Calculations on an O atom (bonded to 1 In, 1 Ga and 2 Zn; 3.70 Å from the defect) at interstitial H (charge +1; as a hydroxyl; nearest metals Zn at 2.5 Å, Ga at 2.5 Å, In at 2.6 Å, In at 3.4 Å and In at 3.4 Å) in InGaZnO4 in the amorphous state with DFT-r2SCAN (remark: such values missed their lab check; a learned potential made the glass) yield a C_Q(¹⁷O) of -1.66 MHz and a quadrupolar asymmetry parameter ηQ of 0.42.